DFT results

rhombohedral Sc3Bi2AgSe8 (R3m, no. 160) was studied in DD-RSH-CAM+SOC, where its calculated band gap equals 1.24 eV.
orthorhombic YPd (Cmcm, no. 63) was studied in WC, where its average volume per atom equals 21.6 A^3/atom.
Within HSE06, orthorhombic AlGa2B2P5 (Imm2, no. 44) is found to have a ΔH_f of -0.36 eV atom⁻¹.
orthorhombic AgGa2Al5 (Fmmm, no. 69) was studied in PBEsol, where its lowest q = 0 optical phonon frequency ν_opt (minus sign if imaginary) equals 54.56 cm⁻¹.